DFT results

## the reaction CCCHC(C)O* → CCCHCC* + O* on Al/Cu-terminated θ-CuAl2(101)
RPBE//rev-vdW-DF2 results
remark: not checked against measurements
reaction energy relative to isolated adsorbed species, without coadsorbate interactions: -0.38 eV

## cobalt monosilicide (CoSi) in #198, free-standing (110) slab, 1.86 nm thick,, 36 atomic layers thick, Si termination on both surfaces, each cut 0.58 Å above the underlying Co/Si plane, T = 300 K, I ∥ [1-10]
RPBE on rescaled r2SCAN geometries results
remark: not checked against measurements; functionals differ widely on its moments
ballistic-limit G/W (chemical potential shift Δμ = -0.2 eV): 7.37 G₀/nm
ballistic-limit G/W (chemical potential shift Δμ = -0.1 eV): 5.17 G₀/nm
ballistic-limit G/W (chemical potential shift Δμ = +0.1 eV): 4.28 G₀/nm
ballistic-limit G/W (chemical potential shift Δμ = +0.2 eV): 4.94 G₀/nm

## diamond cubic Si in Fd-3m, B on Si's site next to interstitial Fe, net spin 4 μB at charge +1 and 3 μB at charge 0
DFT-HSE06 results
remark: such values missed their lab check
photoluminescence linewidth at 0 K for recombination of a conduction-band electron with the defect in charge state +1: 0.12 eV

## the first transition state in the aqueous cleavage of the Si-O bond of Si(OSiH3)(OH)2-OH (a cluster model of SiO2) by two HF, 3 further explicit waters, etchant at 1 mol/L, its parts already together, associative path; at this point: Si-F forms and H transfer
B3LYP-D4/C-PCM results
Si-O bond distance (bond to the leaving group): 1.646 Å
magnitude of the imaginary vibrational frequency: 144 cm⁻¹
r(Si–F, forming): 2.168 Å
angle between the forming bond and the leaving-group bond: 83 degrees

## SiH2CH3 adsorbed on Si-terminated tetragonal WSi2(112) precovered with 4.0 N(CH3)2 per nm², 1.24 nm² cell
rev-vdW-DF2 results
q_ads (Bader): -0.01 e
work function change upon adsorption, ΔΦ: 0.02 eV
upper end of the adsorbate's harmonic vibrational spectrum: 3040 cm⁻¹

## cobalt interstitial in amorphous TeO2, q = 0, cell-to-cell mean
HSE06 on r2SCAN geometries results
remark: not checked against measurements; a learned potential made the glass
E_m (10 Å, from lowest-energy site): 2.18 eV

## amorphous In-Ga-Zn oxide (In:Ga:Zn = 2:3:1), O atom (bonded to 2 In, 1 Ga and 1 Zn; 3.01 Å from the defect) at interstitial H (charge +1; as a hydroxyl; nearest metals Ga at 2.5 Å, In at 2.6 Å, In at 2.8 Å, In at 2.8 Å and In at 3.1 Å)
DFT-r2SCAN results
remark: not checked against measurements; a learned potential made the glass; without the cell's charged background, about 0.2 eV higher per unit of positive charge; with the core hole its sign may differ
initial-state O 1s core-level shift (CLS) from the mean O binding energy in the defect-free film: 0.21 eV
O 1s binding energy shift in the initial-state approximation, relative to the same atom without the defect: 0.17 eV

## a 3-atom Sb cluster on TiN(111), with a full layer of F in the places of the next N, lowest form found, unreacted with the surface
DFT-PBEsol results
remark: the same calculation in r2SCAN+rVV10 missed its lab check; rests on an intact structure that is metastable against reacting with the surface; an idealized termination
cluster binding energy per atom vs. separated adatoms on the surface (positive = bound): 2.04 eV
energy cost of splitting off one atom as an isolated adatom: 2.62 eV

## amorphous InGaZnO4 cooled from the melt at 3 K/ps, O atom (neighbours Ga at 1.83 Å (which has 4 O), Zn at 2.11 Å (5 O), In at 2.24 Å (6 O), In at 2.33 Å (6 O)), defect-free quenched configuration #6
LAK ΔSCF on r2SCAN geometries results
remark: not checked against measurements; a learned potential made the glass
O 1s XPS binding energy shift vs. the mean over O atoms in the defect-free film: -0.04 eV

## Ru at an Ti site in a-Ti42Si8N50, mean of the per-site values
DFT-r2SCAN results
remark: not checked against measurements; a learned potential made the glass; some hops don't start from their lowest state; the electronic state varies in some hops; other atoms move most in some hops; some hops differ from the host atom's; sites were chosen for an easy hop of the host's atom
excess activation energy of vacancy-mediated hopping over Ti's own (hop barrier difference less vacancy binding): 0.20 eV

## hafnon (hafnium orthosilicate), point defect Cu_Si
r2SCAN with HSE06 band edges results
remark: such peaks were too low in GaN; this method missed its lab check on levels
luminescence band maximum for radiative capture of an electron by the defect with charge -1: 3.12 eV

## F-terminated amorphous HfO2 (6.7 F nm⁻²), W atom (bonded to 6 F, and to O of the surface) of intact adsorbed WF6, θ = 0.84 nm⁻²
r2SCAN on r2SCAN+rVV10 geometries results
remark: one small patch, and a learned potential made the glass; the surface is metastable, as it has a lower form; a bond of the surface opens
net Bader charge of the tungsten atom in the ground state: 3.30 e

## tetragonal (P42/nmc) Hf0.5Zr0.5O2 with La on 6.25% of the cation sites and Cl on 3.12% of the anion sites, stress-free, one quasi-random Hf15Zr15La2O62Cl2 cell
HSE06 on r2SCAN+rVV10 geometries results
remark: not checked against measurements; the tetragonal cell is distorted, and is tetragonal only on average
HOMO offset relative to the polar orthorhombic Pca2_1 phase, with levels aligned at the anions: 0.04 eV
CBM position referenced to the CBM of the polar Pca21 phase, using anion alignment: 0.03 eV

## tantalum mononitride (TaN) in #189, interstitial boron diffusion, at the energy minimum B displaces one N atom and sits on its lattice site
DFT-r2SCAN results
remark: not checked against measurements
3D migration energy barrier E_m without zero-point correction: 3.42 eV
E_m (3D diffusion, with ZPE): 3.43 eV

## alpha-stannous oxide in #129, point defect Y_Sn, charge +1, atom: O with 1 Y at 2.21 Å and 3 Sn at 2.21 to 2.26 Å, 2.2 Å from the defect
HSE06 ΔSCF on r2SCAN geometries results
remark: such values missed their lab check
O 1s core-level binding energy shift from the defect-free crystal: 0.21 eV

## subsurface F interstitial in Ni-terminated δ-Ni2Si(100), lattice parameters ordered b < a < c, 1.9 atoms nm⁻² F, minimum-energy site at most 2.15 Å deep
rev-vdW-DF2 results
remark: this method missed its lab check on pure metals
ΔE vs. F(ads): 3.30 eV

## amorphous In-Ga oxide (In:Ga = 1:5), Ga atom (bonded to 5 O; 3.08 Å from the defect) at interstitial H (charge -1; as H on metal; nearest metals Ga at 1.6 Å, Ga at 1.7 Å, Ga at 2.7 Å, Ga at 3.1 Å and Ga at 3.1 Å)
HSE06 on r2SCAN geometries results
remark: such values missed their lab check; a learned potential made the glass; usually not the lowest form at this charge
nuclear quadrupole coupling constant C_Q of ⁷¹Ga: -5.8 MHz

## Ge on Si's site near the interface of HfO2/SiO2 on Si(001), 0.7 Å into the amorphous SiO2 from interface 2, the first interface of SiO2 with HfO2, at a site bonded to 4 O
DFT-HSE06 results
remark: one site in one model
net magnetic moment (spin only) in charge state -2: 0.00 μ_B
shortest interatomic distance from the Ge atom to a bonded neighbour, O, charge state -2: 1.847 Å
IAO-based partial atomic charge on Ge at total charge -2: 0.86 e

## reaction MoH2Cp2* → MoHCp2* + H* on Si-terminated tetragonal MoSi2(112) precovered with 3.0 (Cp) per nm², supercell area of 1.65 nm²
optB88-vdW//rev-vdW-DF2 results
remark: the same calculation in rev-vdW-DF2 missed its lab check on clean surfaces' barriers; the search may have missed a lower arrangement of the layer; it binds differently on the clean surface
change in transition-state energy from the clean surface, with both energies relative to the gas: 0.52 eV

## amorphous InGaZnO_x (In/Ga/Zn molar ratio 2/1/3), O atom (bonded to 1 Ga and 2 Zn; 3.11 Å from the defect) at an O vacancy holding one H (charge -1; as H on metal; the missing O was bonded to 2 In, 1 Ga and 1 Zn; nearest metals In at 1.8 Å, In at 2.2 Å, Ga at 2.4 Å, Zn at 2.8 Å and Zn at 3.4 Å)
DFT-r2SCAN results
remark: such values missed their lab check; a learned potential made the glass; it may ionize in a larger cell; metals trap two of the electrons, and in HSE06 such forms are almost never as stable as charge +1; includes a lasting rearrangement of the glass
¹⁷O C_Q: 3.12 MHz
quadrupole asymmetry parameter η: 0.49

## bixbyite indium sesquioxide, point defect Br_O, N↑ − N↓ equivalent to 1 μB at q = +2 and 0 μB at q = +1
HISS results
remark: such barriers missed their lab check, and real ones can be far lower
classical thermal barrier for electron capture from the 1D configuration-coordinate model, starting charge state +2: 0.32 eV
electron capture barrier from Marcus theory (initial charge state +2): 0.40 eV

## α-quartz silicon dioxide, (Li_i–Ga_Si) defect complex, charge -1, spin 1/2, about C1 symmetry, nucleus: O with 1 Si at 1.57 Å and 1 Ga at 1.85 Å, 1.85 Å from the atom with the most spin
DD-PBE0 on HSE06 geometries results
remark: this charge is never the stable one
isotropic ¹⁷O hyperfine constant A_iso: -55.8 MHz
uniaxial hyperfine constant b of the oxygen-17 nucleus (A∥ = a + 2b): -5.83 MHz
¹⁷O NQCC: -4.19 MHz
site spin magnetisation (Voronoi-cell integration): 0.041 electrons

## the gas-phase reaction Ru(C2H5)Cp(CO)2 + SiH3OH → Ru(OSiH3)Cp(CO)2 + C2H6, second reactant: a molecular model of a lone silanol, in its smallest model; surface modeled: silica
ωB97M-V//ωB97X-D3(BJ) results
remark: not checked against measurements
TS enthalpy at 298 K relative to separated reactants (singlet pathway, step 1 of 2): 147.8 kJ/mol

## WBr5 + HCOOH → W(HCOO)Br4 + HBr (gas-phase protonolysis)
ωB97M-V//ωB97X-D3(BJ) results
remark: this method missed its lab check on activation energies; strong spin-orbit coupling is left out
enthalpy of activation at 298 K (doublet pathway, from separated reactants): 1.6 kJ/mol

## aluminum (Al) in #225, defect pair of copper and off-center sulfur, each replacing one aluminum atom,, cell with 108 lattice sites, actual separation 2.34 Å, nominal site separation 2.82 Å, no bridging host atom, S 4-fold coordinated to Al
PBEsol on rescaled r2SCAN geometries results
remark: the same calculation in r2SCAN missed its lab check on indium's pairs in Cu and Ag; may include binding to the vacancy beside S; may not be converged with the k-mesh
binding energy of the complex (positive if association is favoured): 0.088 eV

## initially bare Mo(100), then modified (added F: 1.3 per nm²), recoil ejection of F from the surface, kick along the outward normal to the F atom, which has 2 F-Mo bonds to the surface and is outermost, 0.79 nm² cell at 0 K, one trajectory after a recoil of 5.767 eV
r2SCAN molecular dynamics results
remark: the fragment may still share charge with the slab where its flight was stopped
vertical rise Δz of F at 7.25 fs: 0.54 Å
vertical rise Δz of F at 15.54 fs: 1.07 Å
vertical rise Δz of F at 23.63 fs: 1.51 Å
vertical rise Δz of F at 35.03 fs: 2.04 Å
vertical rise Δz of F at 48.22 fs: 2.58 Å

## α-Al2O3 in R-3c, Ca on Al's site, charge 0, spin 1/2, about C1 symmetry, nucleus: Al with 6 O at 1.80 to 2.03 Å, 1.96 Å from the atom with the most spin
DD-PBE0 on HSE06 geometries results
remark: the isotropic part lacks core polarization
²⁷Al isotropic hyperfine coupling constant: -15.7 MHz
²⁷Al dipolar hyperfine coupling b (A_∥ = a_iso + 2b): -0.53 MHz

## zincblende Si0.5Ge0.5 in #216, (v_Si–Sn_Ge) defect complex, an ordered alloy, charge +1, spin 1/2, about Cs symmetry, nucleus: Sn with 3 Si at 2.68 to 2.71 Å, part of the defect, 3.21 Å from the atom with the most spin
r2SCAN on HSE06 geometries results
remark: sensitive to the k-mesh; rough, as it's sensitive to the k-mesh; the isotropic part lacks core polarization
isotropic ¹¹⁹Sn hyperfine coupling constant A_iso: 122 MHz
axial component b of the tin-119 hyperfine tensor (A∥ = A_iso + 2b): 15.2 MHz

## the reaction Si2H6* → SiH3SiH2* + H* on Ni/Si-terminated NiSi(111) precovered with 1.9 dmap per nm², 1.54 nm² cell, dmap: 1-dimethylamino-2-propoxide
r2SCAN+rVV10//rev-vdW-DF2 results
remark: the same calculation in rev-vdW-DF2 missed its lab check on clean surfaces' barriers; the layer rearranges into a lower form than its reference; the layer has a lower arrangement that the search missed; the surface itself rearranges
reverse activation energy relative to the separately adsorbed products: 1.18 eV

## reactant complex of the gas-phase abstraction Si(CH3)3(N(CH3)2) + Br → Si(CH3)3(N(CH2)(CH3)) + HBr, S = 1/2
ωB97X-D3(BJ) results
relative entropy at 298 K and 1 bar (vs. separated reactants): -126.3 J/(mol K)
length of the extra nitrogen-bromine bond connecting the two reaction partners: 2.52 Å
MBO of the extra N–Br bond between the two reactants: 0.41
Hirshfeld charge of the first reactant fragment: 0.24 e
integrated spin density on the atoms of reactant 1: 0.42

## wurtzite aluminum nitride, (v_Al–Ga_Al) defect complex, charge -1, spin 1, about C1 symmetry, nucleus: Al with 4 N at 1.86 to 1.89 Å, 1.89 Å from the atom with the most spin
PBEsol on HSE06 geometries results
remark: the isotropic part lacks core polarization
²⁷Al isotropic hyperfine coupling constant: -9.87 MHz
²⁷Al dipolar hyperfine coupling b (A_∥ = a_iso + 2b): 0.56 MHz

## iridium (Ir) in #225, free-standing (111) slab, 5.12 nm thick,, thickness of 23 atomic planes
RPBE on rescaled r2SCAN geometries results
remark: this method missed its lab check on elements' work functions
work function: 5.34 eV